Calculated properties

PBEsol ΔSCF on r²SCAN geometries gives a F–Si defect pair (FC–SiC) in 4H-SiC (4H polytype, charge +1, on the C site with 4 Si at 1.89 Å, atom: C with 4 Si at 1.86 to 1.92 Å, 3.2 Å from the defect) (remark: such values missed their lab check) a carbon 1s core-electron binding energy minus its value at the same site in the defect-free lattice of 0.82 eV and a C 1s BE shift referenced to the mean over C sites in the pristine host of 0.79 eV.
a mean-field microkinetic model on optB88-vdW//rev-vdW-DF2 (worse than guessing on published processes) predicts that the Ru(CH2CHCHCH2)(PhEt)/purge/N2H4/purge sequence for thermal Ru ALD on Ru(10-11) (doses: 10 Pa for 2 s then 100 Pa for 10 s, with 5 s purges, PhEt: ethylbenzene) (remark: this model missed its lab check; the precursor already loosens a ligand as it lands; the model has no sink for the precursor's carbon, so any that stays limits growth; self-limited growth, with solid C favoured; the cycles swing, perhaps falsely, and their mean is taken) has a net number of Ru atoms deposited per unit area per cycle at 400 °C of 0.46 atoms/nm².
HSE06+D3(BJ) predicts that an O vacancy with added H near the interface of amorphous SiO2 on monolayer MoS2 (1.8 Å into the amorphous SiO2 from interface 1) (remark: one site in one model; this method missed its lab check) has an isotropic Si-29 hyperfine coupling constant of the atom with the largest spin density, charge state 0 of -1016.5 MHz.
r²SCAN predicts that an unsupported (100) film with a thickness of 2.23 nm, made of TaC (Fm-3m) (number of atomic layers N = 10) has a relaxed interlayer distance between layers 1 and 2 from the top of 2.207 Å, a relaxed interlayer distance between layers 2 and 3 from the top of 2.217 Å and a relaxed interlayer distance between layers 3 and 4 from the top of 2.237 Å.
HSE06-D3(BJ)//r²SCAN+rVV10 predicts that the reaction O-H* + Zr(NMe2)4 → O-Zr(NMe2)3* + HNMe2 (first ligand exchange) on OH-functionalized amorphous SiO2 (4.1 groups/nm²) (1.45 nm² supercell) (remark: one patch of a glass that a learned potential made; other bonds change too; the saddle covers only a later part of the step) has a theoretical thin-slab band gap including surface states at the transition state of 3.83 eV.
DD-r²SCAN gives C on Si's site next to Mg on Si's site in β-Si3N4 (P63/m) (in its lowest form at each charge) (remark: not checked against measurements) a charge-state transition level (-/0) referenced to the VBM of 2.38 eV, a pressure coefficient of ε(0/-1) − E_V of 18 meV/GPa and a pressure dependence of the (0/-1) level depth below E_C, d(E_C − E_T)/dP of -4 meV/GPa.
HSE06 on r²SCAN geometries predicts that Zn2SnO4 (P4122) with Ga on 6.25% of the Zn sites (1.5×10²¹ cm⁻³) (periodic array of neutral dopants, site beside 6 O, at the undoped r2SCAN lattice, site symmetry 2, no spin-orbit coupling) (remark: not checked against measurements; another form is close in energy, and other methods may prefer it) has an E_F − E_C (rigid-band approximation, undoped host at the same electron concentration) of 1.385 eV and a Fermi-level density of states N(E_F) for the same number of electrons in rigid host bands of 2.2e+21 per eV per cm³.
HSE06 predicts that a Zn substitutional on La (ZnLa) in hexagonal La2O3 (charge +1, spin 1, about Cs symmetry, nucleus: Zn with 4 O at 2.00 to 2.09 Å, part of the defect, 3.34 Å from the atom with the most spin) (remark: a lower, rearranged state exists; the isotropic part lacks core polarization) has a ⁶⁷Zn principal hyperfine coupling constant (smallest in magnitude) of -2.14 MHz, a ⁶⁷Zn principal hyperfine coupling constant (intermediate in magnitude) of -2.25 MHz and a ⁶⁷Zn A-tensor principal value (largest by magnitude) of -2.29 MHz.